Simulation summary

crystal, symmetry, system, method, result
Ti2NCl2 MXene, -, -, r²SCAN, net magnetic moment 0.00 μB/atom
CrB-type SrGe, "Cmcm, no. 63", -, r²SCAN, density 4.62 g/cm³; energy above competing phases -47 meV/atom; cohesive energy 3.56 eV/atom; states at Fermi level 0.26 per eV per atom
Rb2MoO4, C2/m, (201) surface, r2SCAN+rVV10, surface energy 0.38 J/m2
ordered Hf0.5Zr2.5Si2, "P4/m, no. 83", (100)-oriented surface, r²SCAN, work function 3.59 eV